Computed values

We ran Stillinger-Weber (force field) on Cd4S3Se (P3m1, No. 156) (pressurized to 4 GPa) and found that its volume is 24.0 Å³ per atom.
We ran PBEsol on the Mg-Lu-In-Tl compound MgLuIn3Tl3 (P-4m2, No. 115) (ε_biax = +1% in the (001) plane, all other strains zero) and found that its density of states within about 0.2 eV of the Fermi level is 0.533 states/eV per atom, its energy relative to the unstrained cell is 1.636 meV/atom and its mean in-plane stress, positive in tension is 0.984 GPa.
We ran r²SCAN on ZnSiN2 (P3m1, No. 156) (pressurized to 5 GPa) and found that its enthalpy relative to the R3m structure is 11.44 meV/atom.
Experimentally, FeCo (Pm-3m) has a saturation moment per atom of 2.35 μB (CuZn type, 0 K, ordered state). When B2 FeCo (Pm-3m, No. 221) is calculated with r²SCAN, the net moment is 2.41 μB per atom.
We ran PET-OMAD-S (machine-learned potential) on the tantalum niobium vanadium carbide TaNbVC2 (R3m, No. 160) (ε_[0001] = +0.75%, uniaxial) and found that its volume is 11.8 Å³ per atom.
We ran SevenNet-0 (machine-learned potential) on MgHfTiO5 (Amm2) (-3.6% uniaxial strain along [001], other dimensions held) and found that its energy relative to the unstrained cell is 13.19 meV/atom and its uniaxial stress, positive in tension is -9.386 GPa.
We ran PBE on the tantalum vanadium oxide TaVO4 (Cmmm, No. 65) and found that its density is 7.256 g/cm³, its mean distance to the nearest neighbour is 2.003 Å, its lattice constant a is 6.617 Å, its lattice constant b is 6.742 Å, its lattice constant c is 3.035 Å and its mean distance from the V site to its 6 nearest neighbours is 2.022 Å.
When the gallium aluminum antimonide GaAl2Sb3 (P3m1, No. 156) is calculated with LDA, the bulk modulus is 56 GPa.
When the Co-Au-Cu compound CoAu2Cu (C2/m, No. 12) is calculated with PBE, the net moment is 0.44 μB per atom.
We ran SevenNet-l3i5 (machine-learned potential) on Ni6AlGe (P4/mmm) (+1.2% shear strain between [001] and [110]) and found that its energy relative to the unstrained cell is 0.516 meV/atom and its shear stress is 1.220 GPa.
When the magnesium zinc oxide MgZn2O3 (Cm, No. 8) is calculated with RPBE, the mean electron mass is 0.22 electron masses.
We ran revPBE on the silver gold oxide AgAu3O2 (R-3m, No. 166) (ε_biax = +1.5% in the (0001) plane, all other strains zero) and found that its mean electron mass is 0.97 electron masses.